{"formula": "Mg2Al7O", "sg": "R-3m", "case": "spin-orbit: if heavy", "xc": "phonons alone in r²SCAN, at 300 K", "electron-phonon resistivity ρ_e-ph at T = 300 K [uOhm cm]": 7.30, "r2SCAN electron mean free path at 300 K, including any spin-orbit correction [nm]": 14.0}